{"compound": "intermetallic Au2PdSn3", "space_group": "P-3m1", "method": "MACE-MPA-0 (machine-learned potential)", "bulk modulus [GPa]": 79}
{"compound": "intermetallic Ba2InBi", "space_group": "Amm2", "system": "shear strain of +2.4% between the [100] and [001] directions", "method": "WC", "computed band gap [eV]": 0.00}
{"compound": "zirconium tantalum carbide (ZrTa3C4)", "space_group": "Pmm2", "method": "LDA", "remark": "doubtful: it includes the strain energy of another functional's geometry", "formation energy [eV/atom]": -0.20}
{"compound": "willemite-II Si3N4", "system": "shear strain of +1.12% between the [001] and [110] directions", "method": "PET-MAD-S 1.6 (machine-learned potential)", "energy relative to the unstrained cell [meV/atom]": 0.791, "shear stress [GPa]": 2.421}
{"compound": "NaLiTa2O4", "space_group": "P-3m1", "method": "HSE06@PBE", "computed band gap [eV]": 2.41}
{"compound": "AlGaNP", "space_group": "Pm", "system": "+1.5% shear strain between [001] and [100]", "method": "PET-OMat-S (machine-learned potential)", "lowest optical phonon at the zone centre (negative if imaginary) [cm⁻¹]": 58.14}
{"compound": "ordered Cd0.75Zn0.25Se", "space_group": "P3m1", "system": "shear strain of +3% between the [11-20] and [1-100] directions", "method": "PET-OMAD-S+D3(BJ) (machine-learned potential)", "energy relative to the unstrained cell [meV/atom]": 1.001, "shear stress [GPa]": 0.415}
{"compound": "Ge3Sn3N8", "space_group": "Pm", "method": "PET-OMat-S (machine-learned potential)", "lowest optical phonon at the zone centre (negative if imaginary) [cm⁻¹]": -118.0}